Computed values

## PdAuSb2 (P-3m1), at 2 GPa
WC results
bulk elastic modulus: 113 GPa

## AlNi4U (#216)
rVV10 results
density of states within about 0.2 eV of the Fermi energy: 1.640 states/eV per atom

## BeHg2PbTe4 (#160)
r2SCAN meta-GGA results
average electron effective mass: 0.41 mₑ

## Mg2HgS2Te (Imm2), on the lattice of Cd2HgS2Te
MACE-MPA-0 (machine-learned potential) results
VRH shear modulus G: 16.37 GPa
modulus of elasticity (Hill average): 41.94 GPa
Poisson's ratio (Hill): 0.281
vL (polycrystal): 3.613 km/s
polycrystalline transverse sound velocity: 1.993 km/s
θD^el: 213.7 K

## Ag8Ge (I4/mmm)
PET-MAD-S 1.6 (machine-learned potential) results
remark: without LO-TO splitting
maximum zone-center phonon frequency (no LO-TO splitting): 140 cm⁻¹

## ReTa4 (#87), pressure: 10 GPa
DFT (PBEsol) results
density of states within about 0.2 eV of the Fermi energy: 0.756 states/eV per atom

## As2CsKPb2 (#156)
HSEsol results
calculated minimum direct band gap: 0.861 eV
harmonic average of the effective mass of holes over crystal directions: 0.373 mₑ

## Cd4PbSe5 (#44), -4.5% strain along the [001] axis, no transverse cell relaxation
r2SCAN meta-GGA results
average electron effective mass: 0.56 mₑ

## CH4N2Te (#14)
rVV10 results
bulk elastic modulus: 13 GPa

## Cu2HfS4Zn (#82)
r2SCAN meta-GGA results
calculated minimum direct band gap: 1.848 eV

## zirconium trisulphide (ZrS3) (#11)
r2SCAN+D3(BJ) results
cell volume per atom: 21 Å³/atom

## TaIrCoZn (F-43m)
rMS-RPBEl results
magnetic moment per atom: 0.3 μ_B/atom